* Tl₂Bi₄PtO₈ [P1̄, triclinic]: HSE06+D3 calculated Eg (direct) 2.64 eV, calculated E_gap with SO coupling 1.95 eV, theoretical density 9.81 g/cm³, energy relative to competing phases 70 meV/atom
* Ga₃W₂Se₇ [P6̄, hexagonal]: HSE06 calculated Eg (direct) 1.89 eV, calculated E_gap with SO coupling 1.53 eV
* CeThTi₆O₁₆ [Cm, monoclinic]: HSE06 calculated Eg (direct) 3.16 eV
* CsZn5GaS7 [Pmn21]: HSE06 calculated Eg (direct) 2.11 eV